Compound  Symmetry  System  Method  Remark  Log10 of the solubility in He atoms per host atom (100 °C)  Log10 of the solubility in He atoms per host atom (400 °C)  Log10 of the solubility in He atoms per host atom (800 °C)
Al3Sc  Pm-3m  interstitial He, under 1 bar of He, if no compound forms  r²SCAN  not checked against measurements  -48.6  -30.0  -21.4